Simulation summary

DFT (r2SCAN) predicts that a Ga atom (neighbours O at 1.85, 1.89 and 1.90 Å; H at 1.66 Å; nearest metal Ga at 2.75 Å; 1.66 Å from the defect) at an O vacancy holding one H (charge 0; as H on metal; the missing O was bonded to 3 Ga; nearest metals Ga at 1.8 Å, Ga at 1.9 Å, Ga at 2.2 Å, Ga at 3.3 Å and In at 3.9 Å) in amorphous In-Ga oxide (In:Ga = 1:5) (remark: not checked against measurements; a learned potential made the glass; the structure isn't a minimum in HSE06; this method's Ga and In couplings were 30 to 70% too small in two measured radicals; the isotropic part lacks core polarization; this form is never the stable one in HSE06) has an a_iso for ⁶⁹Ga of 224 MHz, a smallest-magnitude principal value of the ⁶⁹Ga hyperfine tensor of 207 MHz, a principal ⁶⁹Ga hyperfine coupling constant of intermediate magnitude of 210 MHz and a largest-magnitude principal value of the ⁶⁹Ga hyperfine tensor of 255 MHz.

HSE06 on r2SCAN geometries gives a Ga atom (neighbours O at 1.87, 1.88, 1.90, 2.01 and 2.21 Å; nearest metal Ga at 3.08 Å; 4.47 Å from the defect) at an O vacancy (charge +1; the missing O was bonded to 1 In and 2 Ga; nearest metals Ga at 1.8 Å, Ga at 2.0 Å, In at 3.1 Å, Ga at 3.2 Å and Zn at 3.3 Å) in amorphous mixed oxide of indium, gallium and zinc in the atomic proportions 1:4:1 (remark: not checked against measurements; a learned potential made the glass; this method's Ga and In couplings were 30 to 70% too small in two measured radicals; the isotropic part lacks core polarization; this form is never the stable one in HSE06) an a_iso for ⁶⁹Ga of 75.0 MHz, a smallest-magnitude principal value of the ⁶⁹Ga hyperfine tensor of 73.0 MHz, a principal ⁶⁹Ga hyperfine coupling constant of intermediate magnitude of 73.6 MHz and a largest-magnitude principal value of the ⁶⁹Ga hyperfine tensor of 78.6 MHz.

HSE06 on r2SCAN geometries predicts that a Ga atom (neighbours O at 1.84, 1.84, 1.85 and 1.85 Å; nearest metal Ga at 2.88 Å; 5.58 Å from the defect) at an O vacancy (charge +1; the missing O was bonded to 1 In, 1 Ga and 2 Zn; nearest metals Zn at 2.1 Å, Ga at 2.2 Å, In at 2.4 Å, Zn at 2.9 Å and Zn at 2.9 Å) in amorphous InGaZnO4 with a low mass density of 4.75 g cm⁻³ (remark: not checked against measurements; a learned potential made the glass; this method's Ga and In couplings were 30 to 70% too small in two measured radicals; the isotropic part lacks core polarization; this form is never the stable one in HSE06) has an a_iso for ⁶⁹Ga of 70.4 MHz, a smallest-magnitude principal value of the ⁶⁹Ga hyperfine tensor of 67.2 MHz, a principal ⁶⁹Ga hyperfine coupling constant of intermediate magnitude of 67.4 MHz and a largest-magnitude principal value of the ⁶⁹Ga hyperfine tensor of 76.7 MHz.

HSE06 on r2SCAN geometries predicts that a Ga atom (neighbours O at 1.83, 1.87, 1.87 and 1.88 Å; nearest metal Ga at 2.97 Å; 4.08 Å from the defect) at an O vacancy holding one H (charge 0; as H on metal; the missing O was bonded to 3 Ga; nearest metals Ga at 2.2 Å, Ga at 2.4 Å, Ga at 2.6 Å, Ga at 3.1 Å and Ga at 3.3 Å) in non-crystalline Ga2O3 (remark: not checked against measurements; a learned potential made the glass; this method's Ga and In couplings were 30 to 70% too small in two measured radicals; the isotropic part lacks core polarization; this form is never the stable one in HSE06) has an a_iso for ⁶⁹Ga of 36.8 MHz, a smallest-magnitude principal value of the ⁶⁹Ga hyperfine tensor of 34.3 MHz, a principal ⁶⁹Ga hyperfine coupling constant of intermediate magnitude of 34.7 MHz and a largest-magnitude principal value of the ⁶⁹Ga hyperfine tensor of 41.5 MHz.